DFT results

With r²SCAN+SOC, we obtain for half-Heusler IrNbGe (remark: doubtful: it includes the strain energy of another functional's geometry) a ΔEf of -0.74 eV/atom. With HSE06, we obtain for Sn2ZrLa2 (space group #71) a ΔEf of -0.69 eV/atom.